Calculated properties

| Compound | Symmetry | Case | Theory | Remark | Result |
|---|---|---|---|---|---|
| NiAl | Pm-3m | Co on Ni's site | RPBE + defect scattering theory | not checked against measurements; it's magnetic in only some functionals | residual resistivity in the dilute limit 1.62 μΩ cm per at.% |
| CH₃C(CH₃)NCH* → CH₃C(CH₃)NC* + H* on Ni/Si-terminated NiSi(111) | - | - | rev-vdW-DF2 | - | C-H distance in the transition state (breaking bond) 1.64 Å; magnitude of the transition state's imaginary frequency (rigid slab) 905 cm-1; net Bader charge on the adsorbate in the transition state -1.94 e; zero-point correction to the forward barrier -0.18 eV |
| antipolar Pbca HfO₂ co-doped with 6.25% Al and 6.25% Sc on the cation sublattice and charge-compensated by 3.12% vacancies on the O sublattice | - | zero pressure, one Hf₂₈Al₂Sc₂O₆₂ SQS | DFT-LDA | not checked against measurements | energy relative to the polar Pca21 phase -7.1 meV per formula unit |
| t-phase HfO₂ (P42/nmc) with 6.25% Ni (cation-site basis) and 3.12% compensating O vacancies (O-site basis) | - | zero pressure, one Hf₃₀Ni₂O₆₂ SQS | r2SCAN+rVV10 | the tetragonal cell is distorted, and is tetragonal only on average | density 10.236 g/cm³; effective polar phonon frequency 239 cm-1 |
| wurtzite zinc(II) oxide | - | vanadium atom occupying a zinc lattice site, q = +3, without phonon-carrier scattering, orientational average | r2SCAN + T-matrix and Boltzmann transport | this method missed its lab check on dopants that give free carriers; the defect's scattering is probably a little low | lattice thermal conductivity at 300 K (1e17 defects/cm³) 48.0 W/(m K); lattice thermal conductivity at 300 K (1e18 defects/cm³) 47.4 W/(m K); lattice thermal conductivity at 300 K (1e19 defects/cm³) 42.4 W/(m K); lattice thermal conductivity at 300 K (1e20 defects/cm³) 26.1 W/(m K); lattice thermal conductivity at 300 K (1e21 defects/cm³) 10.3 W/(m K) |
| clean tungsten (110) surface | - | reaction HfCl4 → HfCl3* + Cl* at a full inhibitor layer of ethanethiol (bound by EtSH → C2H5S* + ½ H2; 6.1 per nm²), less one molecule per cell,, 1.48 nm² supercell, gas pressure 10 Pa | transition-state theory on optB88-vdW//r2SCAN+rVV10 | not checked against measurements; from a constrained structure, not a true saddle; the top may be a constrained point on the way into the layer; with estimated vibrations | Arrhenius activation energy of the reaction from the adsorbed state (250 °C) 0.30 eV; log10 of the rate constant of the reaction from the adsorbed state in s⁻¹ (250 °C) 9.3; log10 of the reverse rate constant in s⁻¹ (250 °C) 4.0; log10 of the forward rate per site in s⁻¹, ignoring the reverse reaction (250 °C) 0.5 |
| substitutional C on the S site in a freestanding puckered GeS monolayer | - | - | r2SCAN+rVV10 | an unsure charge correction; such values missed their lab check | transition level above valence band (+2/+1) -0.96 eV; transition level below conduction band (+2/+1) 2.94 eV; transition level relative to the vacuum level (+2/+1) -6.30 eV |
| amorphous In-Ga-Zn-O (In:Ga:Zn = 2:1:1) | - | Zn atom (neighbours O at 1.96, 2.00, 2.07 and 2.16 Å; H at 1.72 Å; nearest metal Zn at 2.81 Å; 1.72 Å from the defect) at interstitial H (charge -1; as H on metal; nearest metals Zn at 1.7 Å, Zn at 1.8 Å, In at 2.1 Å, In at 3.1 Å and In at 3.3 Å) | HSE06 on r2SCAN geometries | such values missed their lab check; a learned potential made the glass; usually not the lowest form at this charge | quadrupole coupling C_Q of ⁶⁷Zn 17.5 MHz; field-gradient asymmetry η 0.59 |